Formula & System & Functional & Remark & Molecular adsorption energy, E(surface + molecule) − E(surface) − E(molecule) [eV] \\
\hline
amorphous HfO2 surface bearing 6.7 OH groups per nm² & methoxo(methyl)bis(methylcyclopentadienyl)hafnium adsorbed on a full inhibitor layer of acetylacetone (enol) (bound by Hacac + OH* → C5H7O2* + H2O; 3.3 per nm²), 1.19 nm² supercell & HSE06-D3(BJ)//r2SCAN+rVV10 & not checked against measurements; one patch of a glass that a learned potential made & -0.81 \\
amorphous Al2O3 with 7.2 OH per nm² & bis(cyclopentadienyl)dihydridomolybdenum adsorbed on a full inhibitor layer of acetic acid (bound by AcOH + OH* → C2H3O2* + H2O; 5.4 per nm²), less one molecule per cell,, 1.11 nm² cell & HSE06-D3(BJ)//r2SCAN+rVV10 & not checked against measurements; one patch of a glass that a learned potential made; the reference layer relaxed to a lower form; the slab has a lower form & -0.86 \\
bare Mo(110) surface & bis(ethylcyclopentadienyl)ruthenium adsorbed on a full inhibitor layer of ethanol (bound by EtOH → C2H5O* + ½ H2; 5.9 per nm²), 1.54 nm² supercell & rev-vdW-DF2//r2SCAN+rVV10 & not checked against measurements & -0.59 \\
amorphous SiO2 surface bearing 4.1 OH groups per nm² & Mo(CO)6 adsorbed on a full inhibitor layer of butylphosphonic acid (bound by BuPO3H2 + OH* → PC4H10O3* + H2O; 3.4 per nm²), 1.45 nm² supercell & rev-vdW-DF2//r2SCAN+rVV10 & not checked against measurements; one patch of a glass that a learned potential made; the slab has a lower form & -0.65 \\